First-principles data

[HSE06+D3(BJ)] VW3S3Se5 in P3m1 (remark: doubtful): theoretical band gap = 0.54 eV
[r²SCAN] Sc4AgZn2In in R-3m: formation enthalpy = -0.41 eV/atom
[WC] AgIn4Ni2 in R-3m: D(E) averaged from about 0.2 eV below to about 0.2 eV above EF = 0.475 states/eV per atom
[r²SCAN] AlRh in C2/m: D(E) averaged from about 0.2 eV below to about 0.2 eV above EF = 0.483 states/eV per atom